gas-phase dissociative ionization e⁻ + GaMe2(nPr) → GaMe(nPr)⁺ + CH3 + 2 e⁻ by CCSD(T)//ωB97X-D3(BJ) (remark: not checked against measurements) => reaction threshold energy from thermochemistry at 0 K 9.05 eV
the gas-phase dissociative electron attachment e⁻ + AsHF2 → AsF2 + H⁻ by PBE0-D3(BJ)//ωB97X-D3(BJ) (remark: not checked against measurements) => reaction threshold energy from thermochemistry at 0 K 2.16 eV
VBr3⁺ formation from gas-phase VOBr3 (e⁻ + VOBr3 → VBr3⁺ + O + 2e⁻) by ωB97M-V//ωB97X-D3(BJ) (remark: not checked against measurements; unsure, as CCSD(T) disagrees) => reaction threshold energy from thermochemistry at 0 K 14.29 eV
gas-phase dissociative ionization e⁻ + ZnMe(dmae) → Zn(dmae)⁺ + CH3 + 2 e⁻, dmae: 2-dimethylaminoethoxo by B2GP-PLYP-D3(BJ)//ωB97X-D3(BJ) (remark: not checked against measurements) => reaction threshold energy from thermochemistry at 0 K 9.65 eV
gas-phase dissociative ionization e⁻ + ZrCl3(OEt) → ZrCl2(OEt) + Cl⁺ + 2 e⁻ by r²SCAN-D4//ωB97X-D3(BJ) (remark: not checked against measurements) => reaction threshold energy from thermochemistry at 0 K 18.06 eV
CBr⁺ formation from gas-phase CBr2 (e⁻ + CBr2 → CBr⁺ + Br + 2e⁻) by B2GP-PLYP-D3(BJ)//ωB97X-D3(BJ) (remark: this method's mean absolute error is over its lab check's limit) => reaction threshold energy from thermochemistry at 0 K 11.34 eV
gas-phase dissociative electron attachment e⁻ + Rh(EtCp)(CO) → Rh(CO)⁻ + EtCp by r²SCAN-D4//ωB97X-D3(BJ) (remark: not checked against measurements; a ground state's spin is unsure) => reaction threshold energy from thermochemistry at 0 K 1.65 eV
dissociative electron attachment to gas-phase SnH producing Sn⁻ and H by PBE0-D3(BJ)//ωB97X-D3(BJ) (remark: not checked against measurements) => reaction threshold energy from thermochemistry at 0 K 1.22 eV
gas-phase ion-pair formation e⁻ + MeCpH → MeCp⁺ + H⁻ + e⁻, parent molecule: 1-methylcyclopentadiene by PBE0-D3(BJ)//ωB97X-D3(BJ) (remark: not checked against measurements; a ground state's spin is unsure) => reaction threshold energy from thermochemistry at 0 K 10.58 eV
electron-impact fragmentation of MoH(CO)2 gas into the anion MoH(CO)⁻ and the cation CO⁺ by PBE0-D3(BJ)//ωB97X-D3(BJ) (remark: not checked against measurements; a ground state's spin is unsure) => reaction threshold energy from thermochemistry at 0 K 14.80 eV
gas-phase ion-pair formation e⁻ + SnMeF3 → SnF3⁻ + CH3⁺ + e⁻ by CCSD(T)//ωB97X-D3(BJ) (remark: not checked against measurements) => reaction threshold energy from thermochemistry at 0 K 8.76 eV
gas-phase dissociative ionization e⁻ + SiH(NEt2) → Si(NEt2) + H⁺ + 2 e⁻ by B2GP-PLYP-D3(BJ)//ωB97X-D3(BJ) (remark: not checked against measurements) => reaction threshold energy from thermochemistry at 0 K 16.71 eV
gas-phase dissociative ionization e⁻ + AcOEt → CH3C(O)OCH2 + CH3⁺ + 2 e⁻, parent molecule: ethyl acetate by r²SCAN-D4//ωB97X-D3(BJ) (remark: a structure keeps a stray imaginary mode) => reaction threshold energy from thermochemistry at 0 K 13.57 eV
dissociative ionization of gaseous TiH2 into TiH + H⁺ + 2 e⁻ by electron impact by ωB97M-V//ωB97X-D3(BJ) (remark: not checked against measurements) => reaction threshold energy from thermochemistry at 0 K 16.20 eV
the gas-phase dissociative electron attachment e⁻ + Mo(NtBu)H2 → MoH2 + NtBu⁻ by r²SCAN-D4//ωB97X-D3(BJ) (remark: not checked against measurements) => reaction threshold energy from thermochemistry at 0 K 4.02 eV
the gas-phase dissociative electron attachment e⁻ + MoCl3Br2 → MoCl3Br + Br⁻ by r²SCAN-D4//ωB97X-D3(BJ) (remark: not checked against measurements) => reaction threshold energy from thermochemistry at 0 K -1.85 eV